DFT results

| compound | system | theory | remark | carbon partial atomic charge (IAO scheme, ground state) [e] |
|---|---|---|---|---|
| SiO2 on the polar faces of 4H-SiC (model 4) | C atom (bonded to 3 Si at 1.80 Å; 0.0 Å from the defect's centre; 0.8 Å into the 4H-SiC from the interface at the C face (000-1) of 4H-SiC) at a C dangling bond (backed by three Si) (charge -1; 0.8 Å into the 4H-SiC from the interface at the C face (000-1) of 4H-SiC) in a stack | HSE06 | one small model of the interface | -1.20 |